DFT (PBEsol) run on CdGaSbS (R3m, no. 160) finished: C44 = 20.49 GPa, VRH Poisson's ratio = 0.303, vL (polycrystal) = 4.115 km/s, vt (polycrystal) = 2.188 km/s, θD from elastic constants = 243.6 K
DFT (PBEsol) run on CaMg2NBi (P4/mmm, no. 123) finished: C44 = 53.11 GPa, VRH Poisson's ratio = 0.194, vL (polycrystal) = 5.078 km/s, vt (polycrystal) = 3.129 km/s, θD from elastic constants = 385.8 K
PET-OMAD-S (machine-learned potential) run on La2BiAs (R-3m) finished: C44 = 35.51 GPa, VRH Poisson's ratio = 0.362, vL (polycrystal) = 3.171 km/s, vt (polycrystal) = 1.475 km/s, θD from elastic constants = 155.3 K
DFT (PBEsol) run on TiRu2In (Fm-3m, no. 225) finished: C44 = 93.26 GPa, ħω_p (directional average) = 4.088 eV, mean ρ0 × λ over crystal directions = 9.939 10⁻¹⁶ Ω m², VRH Poisson's ratio = 0.338, vL (polycrystal) = 5.630 km/s, vt (polycrystal) = 2.787 km/s
PET-OMAD-S (machine-learned potential) run on CdZn6O7 (R3m, no. 160) finished: C44 = 27.49 GPa, VRH Poisson's ratio = 0.384, vL (polycrystal) = 5.513 km/s, vt (polycrystal) = 2.396 km/s, θD from elastic constants = 348.8 K
rVV10 run on BeMgSn2As4 (I-42m, no. 121) finished: C44 = 37.62 GPa, VRH Poisson's ratio = 0.274, vL (polycrystal) = 4.446 km/s, vt (polycrystal) = 2.481 km/s, θD from elastic constants = 277.8 K
MACE-MPA-0 (machine-learned potential) run on LaLuScCu3 (I4/mmm, no. 139) finished: C44 = 30.55 GPa, VRH Poisson's ratio = 0.292, vL (polycrystal) = 3.930 km/s, vt (polycrystal) = 2.128 km/s, θD from elastic constants = 258.9 K
SevenNet-l3i5 (machine-learned potential) run on NdTaSbO (P4/nmm, no. 129) finished: C44 = 46.14 GPa, VRH Poisson's ratio = 0.384
PET-OMat-S (machine-learned potential) run on Fe3Al2Pb (P-3m1, no. 164) finished: C44 = 67.84 GPa, VRH Poisson's ratio = 0.306, vL (polycrystal) = 4.992 km/s, vt (polycrystal) = 2.639 km/s, θD from elastic constants = 368.2 K
DFT (PBEsol) run on Cd4SSeTe2 (P3m1, no. 156) finished: C44 = 12.01 GPa, VRH Poisson's ratio = 0.364, vL (polycrystal) = 3.410 km/s, vt (polycrystal) = 1.578 km/s, θD from elastic constants = 170.1 K
hybrid DFT (HSE06) run on K2BaPtO4 (I-4m2, no. 119) finished: C44 = 12.22 GPa, VRH Poisson's ratio = 0.306, vL (polycrystal) = 4.070 km/s, vt (polycrystal) = 2.150 km/s, θD from elastic constants = 275.7 K
SevenNet-0 (machine-learned potential) run on Fe3Cu4Ga (P4/mmm, no. 123) finished: C44 = 73.27 GPa, VRH Poisson's ratio = 0.343, vL (polycrystal) = 5.139 km/s, vt (polycrystal) = 2.514 km/s, θD from elastic constants = 367.6 K
rVV10 run on Zr3TiSe8 (R-3m) finished: C44 = 2.82 GPa, VRH Poisson's ratio = 0.320
DFT (PBEsol) run on HgZn3STe3 (R3m) finished: C44 = 18.56 GPa, VRH Poisson's ratio = 0.325, vL (polycrystal) = 3.532 km/s, vt (polycrystal) = 1.799 km/s, θD from elastic constants = 199.6 K
PET-OMat-S (machine-learned potential) run on MgTl2SiTe4 (I-42m, no. 121) finished: C44 = 8.09 GPa, VRH Poisson's ratio = 0.303, vL (polycrystal) = 2.287 km/s, vt (polycrystal) = 1.216 km/s, θD from elastic constants = 126.2 K
SevenNet-l3i5 (machine-learned potential) run on In2GaNAs2 (P3m1, no. 156) finished: C44 = 19.16 GPa, VRH Poisson's ratio = 0.324, Vickers hardness (empirical model) = 3.270 GPa, vL (polycrystal) = 3.863 km/s, vt (polycrystal) = 1.970 km/s, θD from elastic constants = 231.2 K
PET-OMat-S (machine-learned potential) run on NbCoPtSi2 (I-4m2, no. 119) finished: C44 = 52.00 GPa, VRH Poisson's ratio = 0.334, vL (polycrystal) = 5.531 km/s, vt (polycrystal) = 2.761 km/s, θD from elastic constants = 380.5 K
DFT (PBEsol) run on VRhGe (F-43m, no. 216) finished: C44 = 77.57 GPa, VRH Poisson's ratio = 0.351, vL (polycrystal) = 5.811 km/s, vt (polycrystal) = 2.783 km/s, θD from elastic constants = 372.4 K
PET-OMat-S (machine-learned potential) run on Mn2Ni3Ag (P4/mmm, no. 123) finished: C44 = 92.95 GPa, VRH Poisson's ratio = 0.368
MACE-MPA-0 (machine-learned potential) run on SrCaS2O8 (P-3m1, no. 164) finished: C44 = 29.93 GPa, VRH Poisson's ratio = 0.306, vL (polycrystal) = 5.234 km/s, vt (polycrystal) = 2.768 km/s, θD from elastic constants = 369.2 K
PET-MAD-S 1.6 (machine-learned potential) run on KYPo2 (P63/mmc, no. 194) finished: C44 = 17.68 GPa, VRH Poisson's ratio = 0.266, vL (polycrystal) = 2.961 km/s, vt (polycrystal) = 1.671 km/s, θD from elastic constants = 165.2 K
SevenNet-0 (machine-learned potential) run on Sn3Ge2Pb (I-4m2, no. 119) finished: C44 = 7.31 GPa, VRH Poisson's ratio = 0.404, vL (polycrystal) = 2.828 km/s, vt (polycrystal) = 1.137 km/s, θD from elastic constants = 118.7 K
PET-OMat-S (machine-learned potential) run on W3Cu2Al3 (P3m1) finished: C44 = 46.85 GPa, VRH Poisson's ratio = 0.359, vL (polycrystal) = 4.549 km/s, vt (polycrystal) = 2.133 km/s, θD from elastic constants = 284.7 K
SevenNet-l3i5+D3(BJ) (machine-learned potential) run on BaSb2B2O7 (R32) finished: C44 = 21.73 GPa, VRH Poisson's ratio = 0.337, vL (polycrystal) = 4.880 km/s, vt (polycrystal) = 2.420 km/s, θD from elastic constants = 335.6 K